Simulation summary

According to mTASK, tetragonal PO<sub>2</sub> [I4<sub>1</sub>/amd, tetragonal] has a calculated band-gap energy of 0.00 eV.